Calculated properties

Task: estimate the result of a mean-field microkinetic model on r²SCAN+rVV10//rev-vdW-DF2 (worse than guessing on published processes) for nickel thermal ALD on the Ni(111) surface by alternating Ni(CH2CHCH2)2 and H2O pulses (doses: 10 Pa for 2 s then 100 Pa for 10 s, with 5 s purges) (remark: this model missed its lab check; the model has no sink for the precursor's carbon, so any that stays limits growth; self-limited growth).
Answer: net Ni growth per cycle (300 °C) 2.5 atoms/nm²

Q: What does a mean-field microkinetic model on r²SCAN+rVV10//rev-vdW-DF2 (worse than guessing on published processes) give for thermal ALD of NiSi on Ni/Si-terminated NiSi(010) (axes b < a < c) from NiCp(NO), then SiH4, then H2 (doses: 10 Pa for 2 s then 100 Pa for 10 s then 100 Pa for 10 s, with 5 s purges) (remark: this model missed its lab check; growth from the precursor alone may be false; the model has no sink for the precursor's carbon, so any that stays limits growth; saturation is unsure, as dense layers rebuild the surface; no growth of NiSi, with solid Si3N4 favoured; that may be false, as this functional puts deposition too far uphill; not yet steady)?
A: The net Ni growth per cycle (200 °C) is 0.025 atoms/nm² and the net Si growth per cycle (200 °C) is 0.050 atoms/nm².

Task: estimate the result of a mean-field microkinetic model on optB88-vdW//rev-vdW-DF2 (worse than guessing on published processes) for thermal ALD of NiAl on Al/Ni-terminated NiAl(110) from Ni(CH2CHCH2)Cp, then AlH3(N(CH3)3) (doses: 10 Pa for 2 s then 100 Pa for 10 s, with 5 s purges) (remark: this model missed its lab check; the model has no sink for the precursor's carbon, so any that stays limits growth; the cycles deposit an excess of the co-reactant's metal, with solid Al4C3 favoured; the co-reactant alone keeps depositing its own metal; not yet steady).
Answer: net Ni growth per cycle (200 °C) 0.12 atoms/nm²